Calculated properties

compound, symmetry, method, ΔHf [eV per atom]
In2BiSbS4, No. 12, DFT (PBEsol), -0.3